Simulation summary

- C11H17Br2InN4OS in P-1: r2SCAN+rVV10 E_f -0.20 eV per atom
- BaMgPdZn in R3m: r2SCAN 11 component of the elastic stiffness tensor in Voigt notation 76.9 GPa, 12 component of the elastic stiffness tensor in Voigt notation 44.8 GPa, 13 component of the elastic stiffness tensor in Voigt notation 18.8 GPa, 33 component of the elastic stiffness tensor in Voigt notation 59.8 GPa, 44 component of the elastic stiffness tensor in Voigt notation 9.5 GPa, 14 component of the elastic stiffness tensor in Voigt notation -3.3 GPa
- V4Ru5Ga in P4/mmm: r2SCAN real part of the relative permittivity at 633 nm 15, imaginary relative permittivity (2nk) at 633 nm 37
- MgZr6N in P-1: r2SCAN E_f -0.43 eV per atom
- Y3MgCo in P-1: r2SCAN ħω_p 1.60 eV, √⟨v_F²⟩ 1.73 ×10⁵ m/s, figure of merit ρ_0λ 36.4 ×10⁻¹⁶ Ω m², plasma frequency along the direction where it is lowest 1.34 eV, maximum Drude plasma frequency 1.86 eV, product of bulk resistivity and mean free path (ρ_0λ) along the optimal axis 28.9 ×10⁻¹⁶ Ω m²
- Y3Pt2Au in Cmmm: r2SCAN imaginary part of the interband dielectric function at 0.5 eV 36, imaginary part of the interband dielectric function at 0.75 eV 13, imaginary part of the interband dielectric function at 1 eV 8.4, imaginary part of the interband dielectric function at 1.25 eV 7.2, imaginary part of the interband dielectric function at 1.5 eV 5.6, imaginary part of the interband dielectric function at 2 eV 7.6
- Na2Mg2SbP in P4mm: r2SCAN first-neighbor distance r(Mg–P) 2.65 angstrom, first-neighbor distance r(Mg–Sb) 2.84 angstrom, first-neighbor distance r(Na–P) 3.02 angstrom, first-neighbor distance r(Na–Sb) 3.06 angstrom
- KAmPo2 in R-3m: r2SCAN+rVV10 K 3p PDOS per atom integrated over occupied states 6.0, DOS-weighted average of E − E_F over occupied K 3p states -14.08 eV, Am 6d PDOS per atom integrated over occupied states 1.9, DOS-weighted average of E − E_F over occupied Am 6d states -2.95 eV, Am 5f PDOS per atom integrated over occupied states 6.6, DOS-weighted average of E − E_F over occupied Am 5f states -0.62 eV